Simulation summary

InAlTe3 (indium aluminum telluride) (R-3), (0001) facet, 13.0 Å thin film by DFT (PBEsol) => computed band gap E_g 0.00 eV
In3PAsSb (Imm2) by DFT (PBE) => computed band gap E_g 0.00 eV
tantalum nitride, (11-20) slab, ~10 Å thick, outermost Ta replaced by V by HSE06 hybrid DFT => computed band gap E_g 0.00 eV
Rb2SBr3I3 (R3m) by DFT (PBEsol) => computed band gap E_g 0.62 eV
Li2ZnSi2O6 (P2) by PBE0@PBE => computed band gap E_g 6.61 eV
rubidium borohydride, (001) slab, around 10 Å in thickness, indices relative to the ordered structure's axes, outermost H exchanged for F by HSE06 hybrid DFT => computed band gap E_g 6.67 eV
ordered Sn0.5Ge0.5O (P4mm) by HSEsol => computed band gap E_g 1.51 eV
intermetallic FeCoNi2 (Pmmm), (1 1 0) facet, 8.0 Å thin film by DFT-LDA => computed band gap E_g 0.00 eV
GeSi2N4 (P2_1/m) by PBE+D3 => computed band gap E_g 3.58 eV
ordered Sn0.25Si0.75 (P3m1), (11-20) facet, 8.0-Å-thick slab passivated with hydrogen by HSE06 hybrid DFT => computed band gap E_g 2.21 eV
CdSnS2 (cadmium tin sulfide) (P4/mmm), (1 1 0) facet, 5.6 Å thin film by PBE+D3(BJ) => computed band gap E_g 0.00 eV
Cs2LiSbBr6 (Amm2) by r²SCAN+D3(BJ) => computed band gap E_g 0.70 eV